First-principles data

At the PBE+rVV10L level, the point defect Hg_Al in AlBN2 (Pmc21) (25% Hg doping) (remark: doubtful: the moment doesn't fit the electron count, so bands are partly filled on this k-mesh) shows a total spin magnetic moment of the cell of 0.862 μB and a largest on-site spin moment of 0.196 μB.

At the PBEsol level, a neutral Mg vacancy in MgZnO2 (Pmc21) (32-atom cell) shows a total spin magnetic moment of the cell of 2 μB and a largest on-site spin moment of 0.277 μB.

At the PBEsol level, the point defect Zr_Ta in Li2TaNbO6 (R3) (on 1 of 4 sublattice sites) shows a total spin magnetic moment of the cell of 0.999 μB and a largest on-site spin moment of 0.082 μB.

According to LDA, the point defect H_i^× in CsCl-type potassium bromide (32 atoms per supercell) has a total spin magnetic moment of the cell of 1 μB and a largest on-site spin moment of 0.597 μB.